DFT results

Q: What does rigid-ion Morse (force field) give for hexagonal CoZnO2 in P-6m2 (remark: doubtful: it relaxed to a cell whose proportions differ from the given one's by over 8%)?
A: The lowest zone-centre optic mode frequency (negative when imaginary) is 177.1 cm^-1.

Q: What does PET-OMAD-S (machine-learned potential) give for Al6PAs4Sb in R3?
A: The C44 is 29.08 GPa.

Task: estimate the r²SCAN result for orthorhombic RbTa2O5 in Cmmm.
Answer: average DOS within approximately ±0.4 eV of the Fermi level 0.174 states/eV per atom

Q: What does GGA-PBE give for SrSiSb2 in P3m1?
A: The average DOS within approximately ±0.2 eV of the Fermi level is 0.892 states/eV per atom and the Fermi velocity averaged over the Fermi surface is 2.614 10⁵ m/s.

Task: estimate the GGA-PBEsol result for WReS4 in Cm (+3% biaxial strain in the (100) plane) (remark: doubtful: the average over energy may be far from the value at the Fermi level itself, and can even change the other way).
Answer: average DOS within approximately ±0.2 eV of the Fermi level 0.475 states/eV per atom

Q: What does TPSS give for tetragonal Mn2SbCl in P4mm (remark: doubtful)?
A: The average DOS within approximately ±0.4 eV of the Fermi level is 0.403 states/eV per atom.

Task: estimate the GGA-PBE result for BaCu2O2 in I41/amd.
Answer: ΔHf -1.3 eV atom⁻¹

Q: What does GGA-PBE give for trigonal YGaAlN3 in P3m1?
A: The hole effective mass mh* harmonically averaged over directions is 1.092 m_e.